Computed values

Calculations on Mg2CdCaSe4 (Cm) with r²SCAN yield a shortest Mg–X distance (X in the first shell) of 2.553 Å and a longest Mg–neighbour distance in the first coordination sphere of 2.652 Å.